[r²SCAN] Sc4Ta2Al3C3 (C2/c): ρ × λ (worst axis) = 67.8 ×10⁻¹⁶ Ω m²
[r²SCAN] CaBiRh₂O₆ (R3): NN Rh–O separation = 2.02 Å, NN Bi–O separation = 2.30 Å, NN Ca–O separation = 2.30 Å
[r2SCAN+rVV10] RbTlZn₂Cl₈ (P1̄): NN Zn–Cl separation = 2.22 Å, NN Tl–Cl separation = 2.37 Å, NN Rb–Cl separation = 3.32 Å
[r2SCAN+U] Li₆FeV(CO₃)₂(PO₄)₂ (Pm): NN C–O separation = 1.28 Å, NN P–O separation = 1.52 Å, NN Li–O separation = 1.87 Å, NN Fe–O separation = 2.04 Å, NN V–O separation = 2.05 Å